crystal	space group	case	method	remark	maximum zone-center phonon frequency (no LO-TO splitting) [cm⁻¹]
C54 TiGe2	Fddd	+2% biaxial strain in the (100) plane, other dimensions held	DFT (r2SCAN)	without LO-TO splitting	279
γ-TiAl	P4/mmm	-3% uniaxial strain along [001], other dimensions held	DFT (r2SCAN)	without LO-TO splitting	340